compound  space group  functional  remark  magnetic moment [μB per atom]
PtScTi2  P4_2/mmc  r2SCAN meta-GGA  the magnetic order is undecided  0.3